formula & space group & method & magnetic moment [μB per atom] \\
\hline
MgTiIr2 & Fm-3m & DFT-r2SCAN & 0.00 \\
Li2GeSiO5 & Cm & DFT-r2SCAN & 0.00 \\
LiSrAs & P63/mmc & r2SCAN+rVV10 & 0.00 \\
Li2Mg3Si2 & R3m & DFT-r2SCAN & 0.00 \\
CsLiHgS$_{2}$ & I$\bar{4}$m2 & r2SCAN+rVV10 & 0.00 \\
BaTi(PO4)2 & C2/m & DFT-r2SCAN & 0.00 \\
NaBP$_{2}$O$_{7}$ & P2$_{1}$/c & r2SCAN+rVV10 & 0.00 \\
K$_{3}$TaSe$_{4}$ & I$\bar{4}$3m & r2SCAN+rVV10 & 0.00 \\
alpha-NbO(PO$_{4}$) & - & r2SCAN+rVV10 & 0.00 \\
CoSb$_{2}$O$_{3}$Br$_{2}$ & P$\bar{1}$ & r2SCAN+rVV10 & 0.00 \\
Na$_{3}$ScAl$_{2}$F$_{12}$ & C2 & DFT-r2SCAN & 0.00 \\
Li$_{3}$YF$_{6}$ & R3 & DFT-r2SCAN & 0.00 \\
AuICl$_{2}$ & R3m & r2SCAN+D4 & 0.00 \\
ScHfNiIr5 & P4/mmm & DFT-r2SCAN & 0.00 \\
CaHgCl$_{4}$ & P4/nbm & r2SCAN+rVV10 & 0.00 \\
Y4PtZn3 & Im-3m & DFT-r2SCAN & 0.00 \\